DFT results

Within r2SCAN meta-GGA, the (110) surface of NbTi2CN2 (I4mm, No. 107) (film thickness 6.4 Å) is found to have a surface energy per unit area of 1.56 J m⁻².